Q: What does GGA-PBE give for Ba3TiSn2O9 (space group P-3m1) (remark: doubtful)?
A: The direction-averaged hole mass mh (harmonic mean) is 1.045 m₀.